DFT results

Q: What does r²SCAN+U give for double perovskite La<sub>2</sub>ZnMnO<sub>6</sub>?
A: The average frequency weighted by the La partial VDOS is 129 cm⁻¹, the average frequency weighted by the Zn partial VDOS is 191 cm⁻¹, the average frequency weighted by the Mn partial VDOS is 346 cm⁻¹ and the average frequency weighted by the O partial VDOS is 393 cm⁻¹.